Computed values

4H-SiC, C-C pair (C(i)–C(Si)), 4H polytype, charge -1, spin 1/2, on the quasi-cubic site of Si, about Cs symmetry, nucleus: C with 1 C at 1.54 Å and 3 Si at 1.88 to 1.99 Å, 1.54 Å from the atom with the most spin / r²SCAN on HSE06 geometries (remark: in a test radical the isotropic part was over 25% off the all-electron value) / carbon-13 contact hyperfine coupling -17.7 MHz / b(¹³C) (where A∥ = a + 2b) 2.08 MHz